DFT results

Within MS-PBEl, InLu3S [Pm-3m] is found to have a density of states within about 0.2 eV of the Fermi level of 0.452 states/eV per atom. Within DFT-PBEsol, In4NPSb2 [Amm2] (remark: without LO-TO splitting) is found to have a highest zone-center phonon of 413 cm⁻¹. In7Sn2 [P-31m] was studied in OFR2, where its volume equals 25.8 Å³ per atom. Hg4SSeTe2 [I-42m] was studied in PET-OMat-S+D3(BJ) (machine-learned potential), where its formation energy equals -0.12 eV per atom. LuO4S3Sc3 [Amm2] was studied in DFT-PBEsol, where its static dielectric constant equals 30.6. Within DFT-PBEsol, AgMnInS3 [P1] is found to have a density of 4.617 g/cm³, a mean distance to the nearest neighbour of 2.384 Å, a lattice constant a of 3.963 Å, a lattice constant b of 5.659 Å, a lattice constant c of 6.902 Å and a mean distance from the S site to its 4 nearest neighbours of 2.445 Å. Within DFT-PBEsol, B3InN4 [P-43m] is found to have a mean lattice thermal conductivity at 300 K of 15.93 W/(m K), a mean lattice thermal conductivity at 300 K with a single isotope of each element of 16.08 W/(m K), a mean electronic relative permittivity of 5.660, a long-wavelength refractive index (mean over directions) of 2.379 and a birefringence (extraordinary less ordinary index) of 0.000. AlN2Sc [C2/m] was studied in DFT-PBEsol (remark: doubtful), where its static dielectric constant equals 44.4. F6In2RbY [R3] (under 3 GPa pressure) was studied in DFT-PBEsol, where its lattice constant a equals 6.572 Å, its lattice constant c equals 14.54 Å, its density equals 4.745 g/cm³, its mean distance to the nearest neighbour equals 2.282 Å, its shortest distance from F to its first shell of neighbours equals 2.128 Å and its longest distance from F to its first shell of neighbours equals 2.424 Å. In2Lu2S [R-3m] was studied in DFT-PBEsol, where its volume equals 23.7 Å³ per atom. Within DFT-PBEsol, N2Zn3 [C2/m] (remark: without LO-TO splitting) is found to have a highest zone-center phonon of 579 cm⁻¹. HI2K [C2/c] was studied in DD-RSH-CAM, where its theoretical smallest direct gap equals 6.437 eV. TiZn2Zr [P4mm] (lattice fixed to that of Mg2ZrTi) was studied in DFT-PBEsol, where its resistivity times mean free path, ρλ (in the basal plane) equals 11.71 10⁻¹⁶ Ω m² and its resistivity times mean free path, ρλ (along c) equals 17.55 10⁻¹⁶ Ω m². AgBa2LiSb2 [P-6m2] was studied in PET-MAD-S 1.6 (machine-learned potential), where its bulk modulus equals 37 GPa. Al5As2P3 [R3m] (-2.4% biaxial strain parallel to (0001)) was studied in DFT-r2SCAN, where its lowest optical phonon at the zone centre (negative if imaginary) equals 58.67 cm⁻¹, its mean lattice thermal conductivity at 300 K equals 55.51 W/(m K), its lattice thermal conductivity across the c axis at 300 K equals 65.58 W/(m K) and its mean lattice thermal conductivity at 300 K with a single isotope of each element equals 55.51 W/(m K). Within DFT-PBEsol, Ti5WIn2 [I4/mmm] is found to have a phonon-limited resistivity at 300 K of 73.3 μΩ cm.